Calculated properties

| Compound | Symmetry | Method | Lattice parameter along the a axis [Å] |
|---|---|---|---|
| V6WSi | Pm-3, cubic | r2SCAN meta-GGA | 4.758 |